According to MACE-MPA-0 (machine-learned potential), rhombohedral Pb2ZrRuO6 (lead zirconium ruthenium oxide) (space group No. 160) has a lowest optical phonon at the zone centre (negative if imaginary) of -96.14 cm⁻¹.
According to PBEsol, cubic Sc3SnGe (scandium tin germanide) (space group No. 221) has a lowest optical phonon at the zone centre (negative if imaginary) of 45.58 cm⁻¹.
At the PBEsol level, monoclinic InAg7S4 (indium silver sulfide) (space group No. 12) shows a lowest optical phonon at the zone centre (negative if imaginary) of 25.02 cm⁻¹.
At the GFN1-xTB (tight binding) level, tetragonal SbGa2AlP4 (space group No. 115) shows a lowest optical phonon at the zone centre (negative if imaginary) of -57.77 cm⁻¹.
At the SevenNet-0 (machine-learned potential) level, tetragonal K2BaGeO4 (space group No. 82) shows a lowest optical phonon at the zone centre (negative if imaginary) of 55.56 cm⁻¹.
At the PW91 level, rock-salt AgBr (space group Fm-3m) (+0.5% biaxial strain in the (111) plane) shows a lowest optical phonon at the zone centre (negative if imaginary) of 69.09 cm⁻¹.
At the Tersoff (force field) level, tetragonal ordered Si0.5Ge0.5 (space group No. 119) (under biaxial strain of -1.6% in the (001) plane) shows a lowest optical phonon at the zone centre (negative if imaginary) of 146.5 cm⁻¹.
At the PET-MAD-S 1.6 (machine-learned potential) level, tetragonal TiSiN (space group No. 119) shows a lowest optical phonon at the zone centre (negative if imaginary) of -380.6 cm⁻¹.
At the PBE+D3(BJ) level, Cd2AsI (space group R3m) shows a lowest optical phonon at the zone centre (negative if imaginary) of 28.70 cm⁻¹.
According to PET-MAD-S 1.6 (machine-learned potential), trigonal InGa4AlAs6 (indium gallium aluminum arsenide) (space group No. 156) has a lowest optical phonon at the zone centre (negative if imaginary) of 34.40 cm⁻¹.
According to PBE, Te-I (uniaxial strain ∥ [1-100]: +2.4%, transverse dimensions constant) has a lowest optical phonon at the zone centre (negative if imaginary) of 79.63 cm⁻¹.
At the MACE-MPA-0 (machine-learned potential) level, Zr4PtSi3 (space group Pm) shows a lowest optical phonon at the zone centre (negative if imaginary) of 92.53 cm⁻¹.
According to MACE-MPA-0 (machine-learned potential), trigonal intermetallic CoAuZn3 (space group No. 156) has a lowest optical phonon at the zone centre (negative if imaginary) of 68.73 cm⁻¹.
At the PBEsol+D3(BJ)-ATM level, tetragonal ZnSe (zinc selenide) (space group No. 129) (under biaxial strain of +3% in the (001) plane) shows a lowest optical phonon at the zone centre (negative if imaginary) of 71.91 cm⁻¹.
At the PET-MAD-S 1.6 (machine-learned potential) level, orthorhombic ordered Si0.5Ge0.25Sn0.25 (space group No. 25) ((001) biaxial strain, ε∥ = +3%, ε⊥ = 0) shows a lowest optical phonon at the zone centre (negative if imaginary) of 97.10 cm⁻¹.
According to MACE-MPA-0 (machine-learned potential), NbMoRuCo (space group Pmmm) has a lowest optical phonon at the zone centre (negative if imaginary) of 48.18 cm⁻¹.